Within RPBE on r2SCAN geometries, substitutional Ag on the W site in amorphous WN (unweighted average over sites) (remark: not checked against measurements; a learned potential made the glass; only 2 sites gave a value; sites were chosen for an easy hop of the host's atom) is found to have a vacancy exchange barrier with a neighboring W vacancy of 0.08 eV.